First-principles data

We ran LDA on ordered GaSe₀.₇₅S₀.₂₅ (Cm) and found that its mean atomic volume is 23 Å^3/atom.
When In₂AlAs₃ (I-4m2) is calculated with r2SCAN, the mean atomic volume is 26 Å^3/atom.
When BiSbS₃ (R3m) (at p = 8 GPa) is calculated with PBEsol, the mean atomic volume is 20 Å^3/atom.
When ordered In₀.₅Ga₀.₂₅Al₀.₂₅As (Fmm2) is calculated with PET-OMat-S (machine-learned potential), the mean atomic volume is 26 Å^3/atom.